DFT results

Calculations on an isolated Sn atom on F–Si(111) with one F bonded to every outermost Si atom with GGA-PBEsol (remark: the same calculation in r2SCAN+rVV10 missed its lab check on metal adatoms; the adatom is metastable, as it's lower once it enters or rearranges the surface; an idealized termination) yield an adsorption energy relative to the free atom (negative = bound) of -1.295 eV.
Calculations on the Cu-Al pair (Cu$_\text{i}$–Al$_\text{Hf}$) in monoclinic HfO$_2$ (charge -1, spin 1/2, about C1 symmetry, nucleus: O with 4 Hf at 2.08 to 2.29 Å, 2.47 Å from the atom with the most spin) with HSE (remark: this charge is never the stable one) yield a smallest-magnitude principal value of the ¹⁷O hyperfine tensor of -30.1 MHz, a ¹⁷O A-tensor eigenvalue of intermediate magnitude of -30.2 MHz, a principal component of A(¹⁷O) with the largest absolute value of -56.1 MHz and a core correction A$_{1c}$ to the ¹⁷O Fermi-contact hyperfine coupling of 6.38 MHz.
With PBEsol on r2SCAN geometries, we obtain for zirconium in place of an nickel atom in amorphous Ni$_{50}$Zr$_{50}$ (mean over sites) (remark: the same calculation in r2SCAN missed its lab check; a learned potential made the glass; only 1 site gave a value; sites were chosen for an easy hop of the host's atom) a difference in vacancy-mediated diffusion activation energy from Ni self-diffusion, taken as barrier difference less vacancy binding energy of -0.47 eV.
With optB88-vdW//rev-vdW-DF2, we obtain for breakdown of CHCCHCH(O)CC already adsorbed on rhodium (100) into CHCCHCHO* and C2* (remark: not checked against measurements) a reaction energy with each species adsorbed separately of 0.05 eV.
Calculations on the band of the bend of OH bonded to Al and Zn (mixed with the bend of OH bonded to two Zn; the higher in wavenumber of 2 such; one mode per cell) at the reacting site after the step O-AlCl2* + H2O → O-AlCl(OH)* + HCl (earlier: AlCl3 monomer binds at O-H and loses Cl as HCl) on amorphous InGaZnO$_4$ with 6.9 OH/nm² (1.2 nm² cell) with rev-vdW-DF2 (remark: such values missed their lab check in r2SCAN+rVV10; one small patch, and a learned potential made the glass; the product may have lower forms) yield a harmonic frequency of 740 cm-1.
With transition-state theory on RPBE with r2SCAN+rVV10's prefactor, we obtain for a single Cu adatom on Al(111) with Zr in a quarter of its top layer (remark: not checked against measurements; the adatom is metastable, as it's lower once it enters or rearranges the surface; the added element's arrangement is assumed; only a scale, as the barrier is under 3 kT) a single-path hopping rate in the most favorable direction at 100 °C of 2.1e+11 s⁻¹, a single-path hopping rate in the most favorable direction at 250 °C of 4.8e+11 s⁻¹ and a single-path hopping rate in the most favorable direction at 400 °C of 7.4e+11 s⁻¹.
With optB88-vdW//rev-vdW-DF2, we obtain for the reaction Ni(dmap)2* → Ni(CH3N(CH3)CH2C(CH3)O)(dmap)* + H* on Ni/Si-terminated NiSi(111) precovered with 2.6 N(CH3)2 per nm² (1.54 nm² cell, dmap: 1-dimethylamino-2-propoxide) (remark: the same calculation in rev-vdW-DF2 missed its lab check on clean surfaces' barriers; the layer rearranges into a higher form than its reference, and a lower one may exist; a lower path, on which other bonds change too, may exist) a forward barrier E$_a$,fwd, referenced to the adsorbed reactant of 2.18 eV.
Calculations on Hf$_{0.5}$Zr$_{0.5}$O$_2$ in the tetragonal P42/nmc structure with Pr replacing 18.8% of the cations, charge-balanced by vacancies on 4.69% of the O sites (stress-free, one quasi-random Hf13Zr13Pr6O61 cell) with GGA-PBEsol (remark: not checked against measurements; the tetragonal cell is distorted, and is tetragonal only on average; nearer to cubic than to tetragonal; 4f levels left out) yield a theoretical band-gap energy (counting any defect levels) of 3.66 eV.
Calculations on the gas-phase reaction Ta(CH$_3$)$_3$ClI + HI → Ta(CH$_3$)$_3$I$_2$ + HCl with ωB97X-D3(BJ) yield a distance between the newly bonded Ta and I atoms in the first product of 2.67 Å, a MBO(Ta–I) for the new bond in the first product of 1.14, a Hirshfeld charge of Ta in the first product of 0.61 e, a r_H–Cl (new bond in product 2) of 1.28 Å and a H–Cl Mayer bond order in the second product (new bond) of 0.99.
With HSE06 on r2SCAN geometries, we obtain for substitutional S on the N site at a pure-screw threading dislocation (b = c) in AlN (space group P6$_3$mc) (Burgers vector [0001], line along [0001], lowest core structure found, one defect per 10.0 Å of line) (remark: the same calculation in r2SCAN missed its lab check in Si) a defect–dislocation interaction energy, attraction counted as positive, Fermi energy 1.8 eV above the valence band edge of 3.11 eV and a defect–dislocation interaction energy, attraction counted as positive, Fermi energy 3.94 eV above the valence band edge of 3.28 eV.
With r2SCAN+rVV10, we obtain for the band of the bend of OH bonded to Si (9 modes per cell) at the reacting site before the step O-H* + MoO2Cl2 → O-MoO2Cl* + HCl on 4H-SiC(0001) with 1 ML of OH atop the surface Si atoms (1.0 nm² cell) (remark: an idealized termination) an intensity-weighted centroid of the harmonic frequencies of 1049 cm-1 and a harmonic frequency of the deuterated isotopologue (D replacing H) of 775 cm-1.
Calculations on the Mg-Hf pair (Mg$_\text{Al}$–Hf$_\text{Al}$) in theta-Al$_2$O$_3$ (charge +1, spin 1/2, on the Al site with 6 O at a mean 1.93 Å and the Al site with 6 O at a mean 1.93 Å, about C1 symmetry, nucleus: O with 2 Al at 1.73 Å and 1 Mg at 1.97 Å, 2.9 Å from the atom with the most spin) with r2SCAN on HSE06 geometries (remark: HSE06, which gave the structure, may spread the hole too far; in a test radical the isotropic part was over 25% off the all-electron value) yield a ¹⁷O isotropic hyperfine coupling constant of -5.74 MHz and a ¹⁷O dipolar hyperfine coupling T (A∥ = a$_{iso}$ + 2T) of -7.44 MHz.
With GGA-PBEsol, we obtain for the band of the Si-O stretch of OH bonded to Hf and Si (one mode per cell) at the reacting site after the step O-HfBr3* + H2S → O-HfBr2(SH)* + HBr (earlier: HfBr4 binds at O-H and loses Br as HBr) on hydroxylated α-cristobalite SiO$_2$(101) (single silanols, 4.9 OH/nm²) (1.6 nm² cell) (remark: the product may have lower forms) a ⟨d⟩ of the stretching bonds of 1.688 Å.
With RPBE//r2SCAN+rVV10, we obtain for the reaction Zr(CH3CN)* + CH3CN(g) → Zr(CH3CN)2* at a top Zr atom (originally bonded to 6 F) on ZrF$_4$(100) in the β phase (1.54 nm² cell) (remark: not checked against measurements) an energy of reaction for ligand uptake of 0.02 eV.
With LAK on r2SCAN geometries, we obtain for an O atom (bonded to 2 Ga and 1 Zn; 2.95 Å from the defect) at interstitial H (charge -1; as H on metal; nearest metals Ga at 1.5 Å, Ga at 2.6 Å, Ga at 2.8 Å, Ga at 3.1 Å and Zn at 3.1 Å) in amorphous Ga-Zn oxide (Ga:Zn = 2:1) (remark: such values missed their lab check; a learned potential made the glass; usually not the lowest form at this charge; includes a lasting rearrangement of the glass) a ¹⁷O quadrupole coupling constant (C_Q) of 5.20 MHz.
Calculations on a shorted capacitor of polar (Pca21) Hf0.5Zr0.5O2 (001) between SrO-ended SrVO3(001) electrodes (8 cation planes thick, ordered alloy, cubic perovskite SrVO3 strained to fit the film, abrupt single-domain model, polarization counted from cubic fluorite) with HSE06 band edges on the r2SCAN+rVV10 line-up (remark: this method missed its lab check; the electrode is strained by up to 6.8%; sensitive to spin) yield a φ$_{Bn}$ at the interface where P points from the electrode into the film of 1.96 eV, a conduction-band offset from the electrode Fermi level (P toward the interface) of 2.69 eV, a p-type Schottky barrier with polarisation pointing away from the interface of 3.81 eV and a hole Schottky barrier height with polarization pointing toward the interface of 3.08 eV.
Calculations on a Zn atom (neighbours O at 1.94, 1.95, 1.99 and 2.00 Å; nearest metal Zn at 2.78 Å; 6.76 Å from the defect) at an O vacancy holding one H (charge 0; as H on metal; the missing O was bonded to 2 In and 2 Zn; nearest metals Zn at 1.8 Å, Zn at 2.1 Å, In at 2.5 Å, In at 2.8 Å and In at 3.1 Å) in amorphous In-Zn oxide (In:Zn = 2:1) with r²SCAN (remark: not checked against measurements; a learned potential made the glass; it may ionize in a larger cell; the isotropic part lacks core polarization; this form is never the stable one in HSE06) yield an isotropic ⁶⁷Zn hyperfine coupling constant of 22.5 MHz, a ⁶⁷Zn hyperfine coupling A$_{xx}$ (smallest-magnitude principal value) of 21.0 MHz, an intermediate-magnitude principal value of the ⁶⁷Zn hyperfine tensor of 21.5 MHz and a ⁶⁷Zn hyperfine coupling A$_{zz}$ (largest-magnitude principal value) of 25.1 MHz.
With r2SCAN with a full core hole, we obtain for an O atom (neighbours Ga at 1.83 Å (which has 4 O), Ga at 1.85 Å (4 O), Ga at 1.98 Å (5 O)) in amorphous In-Ga oxide (In:Ga = 1:5) (defect-free, quenched sample 1, 1 eV broadening, energy scale calibrated to ZnO's measured peak) (remark: such values missed their lab check; a learned potential made the glass) a X-ray absorption onset E$_{onset}$ at the O K edge (0.25 Mb criterion) of 532.93 eV, an intensity-weighted mean energy of the O K-edge absorption (528–548 eV) of 538.78 eV, a X-ray absorption peak energy E$_p$ (O K edge, 1st of 2 peaks) of 534.6 eV and an energy position of oxygen K-edge XANES peak 2 of 2 of 539.6 eV.
Calculations on W5Si3 (space group I4/mcm) (W5Si3-type structure, in tension along [100], other stresses relaxed) with r²SCAN yield a transverse strain along [010] at 1% tensile strain of -0.3 %, a transverse strain along [010] at 2.5% tensile strain of -0.8 %, a transverse strain along [010] at 5% tensile strain of -1.5 %, a transverse strain along [010] at 7.5% tensile strain of -2.2 %, a transverse strain along [010] at 10% tensile strain of -3.0 % and a transverse strain along [010] at 12.5% tensile strain of -3.7 %.
Calculations on the reaction La-O + H2O → La-OH + H-O of one molecule with one La-O bond in a-La$_2$Hf$_2$O$_7$ (at one 2.42 Å bond picked for a low transition state, with the attacked La bonded to 6 O, and the leaving O to 1 Hf and 2 La at angles of 104° and 131° to the bond, at the transition state) with r2SCAN+rVV10 (remark: a learned potential made the glass; other bonds change too; the attacked bond doesn't fully break) yield a magnitude of the imaginary frequency with all other glass atoms fixed of 513 cm-1, a leaving-group distance d(La–O_lg) at the attacked La of 2.57 Å, a separation between the La under attack and the incoming molecule's O of 2.86 Å, a distance of the transferred hydrogen atom from the molecule's oxygen atom of 1.20 Å and a distance between the leaving O and the transferred H of 1.25 Å.
Calculations on the reaction N-H* + N-Sn(NMe2)3* → (N)2Sn(NMe2)2* + HNMe2 (later ligand exchange; following N-H* + Sn(NMe2)4 → N-Sn(NMe2)3* + HNMe2; the grafted Sn is bonded to one NH of the surface) on β-Si$_3$N$_4$(0001) terminated with 6.0 NH$_2$ and 6.0 NH groups per nm² (1.50 nm² cell) with r2SCAN+rVV10 yield a vacuum-referenced highest occupied level of the unreacted slab of -4.27 eV, a lowest unoccupied energy level of the starting slab with respect to vacuum of -0.80 eV and a transition-state shift in the cell's outward dipole with respect to the surface before the reaction step of -0.28 e Å.
Calculations on vacancy-assisted Re migration in ZrC (space group Fm$\bar{3}$m) (on Zr's site, paired with a vacancy of Zr) with RPBE on r2SCAN geometries (remark: the same calculation in r2SCAN missed its lab check; a lower path may be missing) yield an activation energy of diffusion at a fixed vacancy concentration of 3.68 eV.
Calculations on the reactant complex of the gas-phase protolysis Al(CH3CH(CH3)O)(CH3)F + HF → Al(CH3CH(CH3)O)F2 + CH4 (singlet) with PBE0-D3(BJ)//ωB97X-D3(BJ) (remark: not checked against measurements) yield a ΔH(298 K) relative to separated reactants of -43.6 kJ mol⁻¹.
With LC-ωPBE-D3(BJ)/SMD//B3LYP-D4, we obtain for water attack on the Ge-H bond of the Ge(GeH$_3$)$_3$-H cluster (model for Ge), aided by NH$_3$, in aqueous solution (3 further explicit waters, etchant at 1 mol/L, direct path with no adduct) (remark: this method missed its lab check) a reactant-complex free energy at 25 °C, referenced to the free reactants of 22.8 kJ mol⁻¹, a Gibbs free energy of activation for Ge–O bond formation, Ge–H bond cleavage and H transfer at 25 °C relative to the separated reactants of 146.9 kJ mol⁻¹ and a ΔG$_{PC}$ relative to isolated reactants (T = 25 °C) of 30.6 kJ mol⁻¹.
Calculations on H$_3$PO$_4$ attack on a Ge(SiH$_3$)$_3$-OH cluster representing SiGe with Ge–O bond rupture in aqueous medium (3 further explicit waters, etchant at 1 mol/L, direct path with no adduct) with PBE0-D3(BJ)/SMD//B3LYP-D4 (remark: this method missed its lab check) yield a ΔG‡(25 °C, largest rise from reactants or any earlier minimum) of 49.4 kJ mol⁻¹ and a decadic logarithm of the Eyring–Polanyi rate per bond in s⁻¹ at 25 °C with etchant at 1 mol dm⁻³ of 4.1.
Calculations on Mo diffusion along the symmetric tilt grain boundary of hcp Ru with boundary plane (10$\bar{1}$3) and tilt axis [1$\bar{2}$10] with RPBE (remark: the same calculation in r2SCAN missed its lab check) yield a Mo–V pair migration energy along [1$\bar{2}$10] (Ru sites) of 1.18 eV and a Mo–V pair migration energy along [30$\bar{3}$$\bar{2}$] (Ru sites) of 2.59 eV.
With LAK on r2SCAN geometries, we obtain for tellurium-doped GaAlAs$_2$ (P-4m2) containing 3.4×10²⁰ cm⁻³ of substitutional Te_As (1.56% of that sublattice) (ordered alloy, periodic array of neutral dopants, at the undoped r2SCAN lattice, no spin-orbit coupling) (remark: not checked against measurements) a doped-to-undoped band velocity ratio at the Fermi surface, corrected for supercell band folding of 1, a Bloch character of the unfolded band at the Fermi energy of 98 %, a proportion of the band's wavefunction weight on Te sites at E = E$_F$ of 1.8 % and a wavefunction weight of the undoped band on the replaced atom at k$_F$ of 0.6 %.
Calculations on the aqueous reaction Si(NHSiH$_3$)$_2$(NH$_2$)-NHSiH$_3$ + F⁻ + NH$_4$⁺ (Si–N cleavage, silicon nitride cluster model) (3 further explicit waters, etchant at 1 mol/L, its parts already together, an alternative to the lowest path found, associative path) with ωB97M-V/C-PCM//B3LYP-D4 (remark: this method missed its lab check; ωB97M-V's Si-N barriers are far below those from measured etch rates) yield a ΔG‡(25 °C, largest rise from reactants or any earlier minimum) of 57.6 kJ mol⁻¹.
With r2SCAN on r2SCAN+rVV10 geometries, we obtain for a surface O atom (bonded to 2 Ti, and to Si of the adsorbate; 0.7 Å below the adsorbate-free surface's top heavy atom) beside intact adsorbed SiCl4 on surface-hydroxylated anatase TiO$_2$(001) (4.7 OH_t/nm²) (coverage 0.78 per nm²) (remark: the real surface's full reconstruction is left out) a ground-state QTAIM charge of O of -1.45 e and a final-state partial charge on O from Bader analysis, including the charge of the core hole of -0.88 e.
With ωB97X-D3(BJ), we obtain for the vapor-phase conversion of MoBr$_4$ to Mo(CH$_3$CH(CH$_3$)O)Br$_3$ by protonolysis with CH$_3$CH(CH$_3$)OH (byproduct HBr) a distance between the newly bonded Mo and O atoms in the first product of 1.82 Å, a MBO(Mo–O) for the new bond in the first product of 1.08, a Hirshfeld charge of Mo in the first product of 0.58 e, a r_H–Br (new bond in product 2) of 1.42 Å and a H–Br Mayer bond order in the second product (new bond) of 0.99.
Calculations on H diffusion along the coincidence interface of Ir(111) with O-terminated α-quartz SiO$_2$(0001) (matched at 13:4 surface cells, rotated by 13.9°, SiO2 strained by -0.4% and -0.4%) with RPBE (remark: the same calculation in r2SCAN missed its lab check; an idealized interface) yield an interstitial H migration energy along [$\bar{1}$01] of 0.60 eV and an interstitial H migration energy along [1$\bar{2}$1] of 0.60 eV.
Calculations on interstitial H (H$_\text{i}$) in h-BN (space group P6$_3$/mmc) (net spin 1 μB at charge 0 and 0 μB at charge -1) with HISS (remark: one charge is never the lowest (negative U); such values missed their lab check) yield an emission FWHM at 0 K for electron capture in charge state 0 of 0.76 eV and an emission bandwidth at 0 K for hole capture by a center of charge -1 of 0.57 eV.